Calculated properties

We ran LAK on r²SCAN geometries on an O atom (bonded to 1 In and 2 Ga at 1.84 to 2.30 Å) in low-density amorphous InGaZnO4 (5.24 g/cm³) (non-defective cell, melt-quench realization 8) (remark: such values missed their lab check; a learned potential made the glass) and found that its nuclear quadrupole coupling constant C_Q of ¹⁷O is 4.58 MHz.